First-principles data

Formula & System & Theory & Remark & Shortest distance from the molecule's Zr to an inhibitor's H [Å] & Height of the precursor's Zr above the undisturbed layer's top heavy atom [Å] & Net Bader charge of the adsorbed molecule [e] \\
\hline
bare TiN(100) surface & tetrakis(dimethylamido)zirconium adsorbed on a full inhibitor layer of aniline (bound by aniline → C6H6N* + ½ H2; 4.5 per nm²), 1.78 nm² of surface per supercell & r2SCAN+rVV10 & its electronic state is in doubt & 3.18 & 3.8 & 0.01 \\